Al₂CoIr (110) (P4/mmm), 4.1 Å thick film by DFT-PBEsol → density of states within about 0.2 eV of the Fermi level 1.180 states/eV per atom, spin polarisation near the Fermi level -51.07 %, largest spin moment on one atom 0.767 μB
Ge₂Si₄Sn (Imm2), neutral V_Sn defect (next to 2 Ge and 2 Si), 28-site supercell, all Δμ = 0 relative to the elemental phases by MACE-MPA-0 (machine-learned potential) → defect formation energy 1.85 eV
Al₃Pd₂Sc₃Si (10-10) (P-62m), 6.1 Å thick film by BLYP (remark: doubtful) → density of states within about 0.2 eV of the Fermi level 0.807 states/eV per atom
PtCu3 (Pm-3m), Hf substituting for Cu, 1 in 24 by HISS → density of states within about 0.4 eV of the Fermi level 0.181 states/eV per atom
platinum ditelluride (P-3m1), Hf_Pt defect, 1 in every 9 substituted by r2SCAN-L (remark: doubtful: it includes the strain energy of another functional's geometry) → substitution energy -0.54 eV
AgAu₄Sn, (010) thin film, film thickness ~13 Å, plane indexed on the ordered lattice by sX-LDA (remark: doubtful) → density of states within about 0.2 eV of the Fermi level 0.282 states/eV per atom
Hf₂O₇Sr₃ (Ccce) by r2SCAN+D3(BJ) → energy of formation -3.58 eV per atom
AlGa₂N₄Y (Pmm2) by DFT-HSE06 → energy of formation -0.91 eV per atom
Cr3Ge (Pm-3n), Mn substituting for Ge, 1 in 8 by BEEF-vdW (remark: doubtful) → net spin moment of the cell 2.441 μB
CdHgMg₂Te₄ (I-4), neutral Teᵢ defect, 32-site supercell, all Δμ = 0 relative to the elemental phases by DFT-PBEsol → defect formation energy 1.46 eV
monoclinic Cu2SiS3 (Cc), (010) surface, 11.0 Å film by DFT-PBEsol → mean distance to the nearest neighbour 2.159 Å, distance between the film's outermost nuclei 9.739 Å, shortest distance between two atoms 2.091 Å
As₂P₃SSc₆ (P-1), Ti_Sc defect (next to 1 As, 3 P and 2 S), 1 in every 18 substituted by DFT-HSE06 (remark: doubtful: it includes the strain energy of another functional's geometry) → substitution energy 1.69 eV
IrTa₄ (I4/m) by DFT-r2SCAN → volume 17.2 Å³ per atom
HfP₃Rh₆Si (P-6) by PET-MAD-S 1.6 (machine-learned potential) → elastic constant C11 320.3 GPa, elastic constant C12 124.1 GPa, elastic constant C13 132.7 GPa, elastic constant C33 229.7 GPa, elastic constant C44 -62.37 GPa
NaHF2 (R-3m), Cd substituting for Na, 1 in 8 by optB88-vdW (remark: doubtful) → net spin moment of the cell 0.125 μB, largest spin moment on one atom 0.072 μB
FeSc₅Zn₄ (110) (P4/mmm), 6.8 Å thick film by DFT-HSE06 → calculated band gap 0.00 eV